Simulation summary

Within transition-state theory on optB88-vdW//r2SCAN+rVV10, methoxo(methyl)bis(methylcyclopentadienyl)hafnium adsorbed on non-crystalline SiO₂ with an areal fluorine density of 4.1 atoms nm⁻² (supercell area 1.45 nm², p_gas = 10 Pa) (remark: not checked against measurements; one patch of a glass that a learned potential made; the adsorbed molecule has a nearly broken bond; the slab has a lower form) is found to have a log10 of the equilibrium fractional coverage by the intact molecule, ignoring reactions (250 °C) of -9.0.

The reaction Mo(PhEt)2 → C16H19Mo* + H* (by C-H scission; Mo(PhEt)2 = bis(ethylbenzene)molybdenum) at a full inhibitor layer of butanethiol (bound by BuSH → C4H9S* + ½ H2; 6.1 per nm²), less one molecule per cell, on bare W(110) slab (in-plane cell area 1.48 nm²) was studied in r2SCAN+rVV10 (remark: not checked against measurements; an unconfirmed saddle; the reference layer relaxed to a lower form), where its activation barrier (from the adsorbed state) equals 1.68 eV.

Within transition-state theory on rev-vdW-DF2//r2SCAN+rVV10, the reaction [C2H3O2]* + CoCp(CO)2 → [C2H3O2]Co(C5H5)(CO)* + CO (CoCp(CO)2 = dicarbonyl(cyclopentadienyl)cobalt) at a full inhibitor layer of acetic acid (bound by AcOH → C2H3O2* + ½ H2; 6.7 per nm²) on bare Cu(111) slab (supercell area 1.48 nm², p_gas = 10 Pa) (remark: not checked against measurements; its electronic state is in doubt; with estimated vibrations) is found to have a Arrhenius activation energy of the reaction from the adsorbed state (250 °C) of 1.75 eV, a log10 of the rate constant of the reaction from the adsorbed state in s⁻¹ (250 °C) of -4.3, a log10 of the reverse rate constant in s⁻¹ (250 °C) of 11.1 and a log10 of the reaction probability per collision (250 °C) of -19.0.

The reaction WCl5 → WCl4* + Cl* on bare Mo(110) (1.12 nm² cell, gas at 10 Pa) was studied in transition-state theory on optB88-vdW//r2SCAN+rVV10 (remark: r2SCAN+rVV10 missed its lab check on sticking probabilities; a lower path may exist; a structure isn't fully relaxed; with estimated vibrations), where its log10 of the rate constant of the reaction from the adsorbed state in s⁻¹ (250 °C) equals 11.4.

Within transition-state theory on rev-vdW-DF2//r2SCAN+rVV10, tetraisopropoxohafnium adsorbed on amorphous HfO₂ with 6.7 OH/nm² (in-plane cell area 2.39 nm²) (remark: not checked against measurements; one patch of a glass that a learned potential made) is found to have a Arrhenius activation energy of molecular desorption (250 °C) of 2.80 eV, a log10 of the rate constant of molecular desorption in s⁻¹ (150 °C) of -9.9, a log10 of the rate constant of molecular desorption in s⁻¹ (250 °C) of -3.5, a log10 of the rate constant of molecular desorption in s⁻¹ (350 °C) of 0.8 and a log10 of the rate constant of molecular desorption in s⁻¹ (450 °C) of 3.9.

The reaction HfCl4 → HfCl3* + Cl* at a full inhibitor layer of 1-hexene (bound by BuCHCH2 → C6H11* + ½ H2; 4.4 per nm²) on bare Ru(0001) slab (supercell area 1.57 nm², p_gas = 10 Pa) was studied in transition-state theory on r2SCAN+rVV10 (remark: not checked against measurements; from a constrained structure, not a true saddle; the inhibitors move aside, over an unknown barrier; the product can fall back, so it assumes a further step that takes 1 s; the top may be a constrained point on the way into the layer; with estimated vibrations), where its log10 of the net rate per site in s⁻¹, ignoring competing reactions (150 °C) equals -8.2, its log10 of the net rate per site in s⁻¹, ignoring competing reactions (250 °C) equals -8.7 and its log10 of the net rate per site in s⁻¹, ignoring competing reactions (350 °C) equals -9.4.

Within transition-state theory on optB88-vdW//r2SCAN+rVV10, H2 adsorbed on TiN(111) with 1 ML of O in the next N positions and H on 1/3 of the O, holding the O-MoO₂Br* left by O-H* + MoO₂Br₂ → O-MoO₂Br* + HBr (supercell area 0.93 nm², p_gas = 10 Pa) (remark: not checked against measurements; the reference surface relaxed to a lower form) is found to have a log10 of the equilibrium fractional coverage by the intact molecule, ignoring reactions (250 °C) of -6.7.

HfCl4 adsorbed on a full inhibitor layer of (dimethylamino)trimethylsilane (bound by SiMe3(NMe2) + H* → SiC3H9* + C2H7N; 3.4 per nm²) on Si(100)-(2×1), with one OH and one H on each dimer, and every OH on the same side of the row (1.18 nm² cell) was studied in r2SCAN+rVV10 (remark: not checked against measurements), where its molecular adsorption energy (negative if bound) equals -0.30 eV.